Simulation summary

## strontium copper nitride (SrCu2N2) [P2/m, monoclinic], (110) surface plane, slab thickness = 12.5 Å
PBE+D4 results
work function Φ: 2.89 eV

## bcc Ni
DFT (PBEsol) results
density of states N(E) averaged over approximately EF ± 0.4 eV: 1.985 states/eV per atom
spin polarization near EF: -49.08 %
elastic constant C11: 169.3 GPa
elastic constant C12: 245.1 GPa
elastic constant C44: 173.4 GPa
highest spin moment of any atom: 0.526 Bohr magnetons
experimental value: Ni (fcc, Fm-3m): ordered moment = 0.6 μB (for Ni, 0 K, neutron diffraction)

## titanium tin oxide (TiSnO4) [Pmn21, orthorhombic], (100) surface plane, slab thickness = 9.2 Å
rigid-ion Morse (force field) results
surface energy σ: 2.22 J m⁻²

## ilmenite-type ZnGeO3 [R-3, rhombohedral], substitutional antimony on the germanium site (SbGe), 1 of 8 replaced
MACE-MPA-0 (machine-learned potential) results
ΔE_sub: 1.07 eV

## CrB-type NiB, neutral hydrogen in an interstitial position (H_i), 24 atoms per supercell
DFT (PBEsol) results
density of states N(E) averaged over approximately EF ± 0.4 eV: 0.307 states/eV per atom

## HfZr intermetallic [P-6m2, hexagonal], substitutional tantalum on the hafnium site (TaHf), doped with 12.5% tantalum
DFT (PBEsol) results
density of states N(E) averaged over approximately EF ± 0.4 eV: 1.094 states/eV per atom

## InGaAsSb (11-20) surface [P3m1, trigonal], slab thickness = 8.7 Å
DFT (PBE) results
IP: 4.91 eV

## In6SbP3As2 [P3m1]
DFT-LDA results
volume per atom: 27.3 Å³/atom

## magnesium zinc oxide (MgZnO2) [Cm, monoclinic], (010) surface plane, slab thickness = 6.5 Å
DFT (r2SCAN) results
average nearest-neighbor distance: 1.906 Å
film thickness (nucleus to nucleus): 4.984 Å
shortest nearest-neighbor distance: 1.861 Å

## gallium aluminum phosphide (Ga4Al3P7) [R3m, rhombohedral]
PET-OMAD-S (machine-learned potential) results
formation enthalpy: -0.47 eV/atom

## Nb4AsP3 [C2]
PET-OMat-S (machine-learned potential) results
formation enthalpy: -0.89 eV/atom

## brookite TiO2 [Pbca], (010) surface, 13.8 Å film
DFT-LDA results
remark: doubtful: it includes the strain energy of another functional's geometry
surface energy σ: 1.23 J m⁻²
experimental value: TiO2 (brookite, Pbca): mean surface energy = 1 J/m² (calorimetry)